Simulation summary

| Formula | Space group | Method | Result |
|---|---|---|---|
| Ni8 Sc6 Zn15 | Fm-3m | DFT-r2SCAN | bulk modulus 117 GPa |
| Bi1 Na3 O4 | P2/c | r2SCAN+rVV10 | shear modulus 47 GPa; Young's modulus 116 GPa |
| CuVS3 | C2221 | HSE06 with spin-orbit coupling | excess of the least direct gap over the band gap by HSE06 with spin-orbit coupling 0.52 eV; narrowing of HSE06's band gap by spin-orbit coupling 0.00 eV |
| Al17 Hf4 Li1 Zn2 | Cmmm | DFT-r2SCAN | shear modulus 64 GPa; Young's modulus 158 GPa |